First-principles data

Task: estimate the r2SCAN+rVV10 result for the (010) surface of Tl2HgSe2 [Pbam] (5.7 Å film).
Answer: VBM depth below vacuum 5.01 eV

Task: estimate the LDA result for a (11-20)-oriented surface of Ca2MgO3 [No. 164] (8.1 Å thick film).
Answer: VBM depth below vacuum 3.72 eV

Task: estimate the r2SCAN+D3(BJ) result for a (1 0 0)-oriented surface of LuBiO3 [No. 62] (12.2 Å thick film).
Answer: VBM depth below vacuum 5.71 eV

Q: What does HSE12s give for a (1 0 0)-oriented surface of Pb4CdS5 [No. 71] (8.2 Å thick film)?
A: The VBM depth below vacuum is 5.15 eV.

Task: estimate the HISS result for a 2D form of ScTeI [No. 59] (N = 2 layers).
Answer: VBM depth below vacuum 5.91 eV

Task: estimate the HSE06 result for a 2D form of CoSb2O3Br2 [No. 2] (1-layer slab) (remark: not the ground state).
Answer: VBM depth below vacuum 6.83 eV

Task: estimate the r2SCAN result for a 2D form of SnSSe [No. 10] (N = 2 layers).
Answer: VBM depth below vacuum 6.46 eV

Q: What does r2SCAN+D3(BJ) give for a sheet of 1T-TiS2 [P-3m1] (2 layers)?
A: The VBM depth below vacuum is 6.05 eV.

Q: What does HSE06 give for a (1 0 0)-oriented surface of Ba4Bi2S [No. 12] (12.3 Å thick film)?
A: The VBM depth below vacuum is 2.43 eV.

Task: estimate the HSE06 result for a (1 1 0)-oriented surface of K2NaRhF6 [No. 225] (11.8 Å thick film).
Answer: VBM depth below vacuum 6.64 eV

Task: estimate the rSCAN result for a (1 1 0)-oriented surface of Mg2SSe [No. 122] (6.1 Å thick film).
Answer: VBM depth below vacuum 6.22 eV

Task: estimate the HSE12s result for a (10-10)-oriented surface of Na6OTe2 [No. 164] (5.9 Å thick film).
Answer: VBM depth below vacuum 4.93 eV

Q: What does PBEsol give for a (1 1 0)-oriented surface of RbKNaSb [No. 216] (14.4 Å thick film)?
A: The VBM depth below vacuum is 2.24 eV.

Task: estimate the r2SCAN result for the (010) surface of In3Al2PSb4 [Cm] (4.4 Å film).
Answer: VBM depth below vacuum 5.26 eV

Q: What does N12-SX give for a (11-20)-oriented surface of InAl2NAs2 [No. 156] (3.9 Å thick film)?
A: The VBM depth below vacuum is 5.57 eV.

Q: What does LDA give for a (0 1 0)-oriented surface of CaZnAs [No. 12] (8.4 Å thick film)?
A: The VBM depth below vacuum is 3.53 eV.

Q: What does LDA give for a (0 0 1)-oriented surface of orthorhombic CsMnO4 [No. 62] (11.9 Å thick film)?
A: The VBM depth below vacuum is 7.33 eV.

Q: What does HSE06 give for the (11-20) surface of Ga4NP2Sb [P3m1] (7.6 Å film)?
A: The VBM depth below vacuum is 5.26 eV.

Q: What does PBEsol give for a neutral S vacancy (site 2 of 2) in a sheet of ZrS2Br2 (30-atom cell) (remark: doubtful)?
A: The VBM depth below vacuum is 6.11 eV.

Q: What does HISS give for a (11-20)-oriented surface of CaHgO2 [No. 194] (3.6 Å thick film)?
A: The VBM depth below vacuum is 7.00 eV.

Q: What does PBEsol give for a (11-20) slab of Ba4CaTe5 (slab thickness ca. 10 Å, Miller indices {110} referred to the underlying cubic lattice)?
A: The VBM depth below vacuum is 4.11 eV.

Q: What does r2SCAN give for a (0 1 0)-oriented surface of MgCN2 [No. 62] (4.9 Å thick film)?
A: The VBM depth below vacuum is 5.33 eV.

Q: What does HISS give for a 2D form of InGa5Se5S [No. 8] (1-layer slab) (remark: doubtful)?
A: The VBM depth below vacuum is 6.61 eV.

Q: What does vdW-DF-C09 give for a (0 0 1)-oriented surface of marrite (AgPbAsS3) (3.6 Å thick film)?
A: The VBM depth below vacuum is 5.02 eV.

Q: What does MGGAC give for a 2D form of SrGe2As2 [No. 166] (N = 2 layers)?
A: The VBM depth below vacuum is 4.36 eV.

Q: What does AM05 give for the (10-10) surface of CsKNa2Te2 [P-3m1] (9.3 Å film)?
A: The VBM depth below vacuum is 3.45 eV.

Task: estimate the HISS result for a (1 0 0)-oriented surface of BaLaFeO4 [No. 107] (5.6 Å thick film) (remark: doubtful: this k-mesh is coarse for a metal).
Answer: VBM depth below vacuum 4.74 eV

Task: estimate the HSE06 result for the (110) surface of Al2SiTe [I-42d] (10.5 Å film).
Answer: VBM depth below vacuum 5.33 eV

Task: estimate the HSE06 result for a (11-20)-oriented surface of V3PO7 [No. 160] (12.0 Å thick film).
Answer: VBM depth below vacuum 5.74 eV

Task: estimate the HSE06 result for a (11-20)-oriented surface of InSiO3 [No. 162] (9.5 Å thick film).
Answer: VBM depth below vacuum 7.94 eV

Q: What does BLYP give for a (11-20)-oriented surface of Cd4HgS2Se3 [No. 160] (6.4 Å thick film)?
A: The VBM depth below vacuum is 5.40 eV.

Q: What does HSE06 give for a (0 1 0)-oriented surface of RaCoN3 [No. 12] (4.5 Å thick film)?
A: The VBM depth below vacuum is 2.58 eV.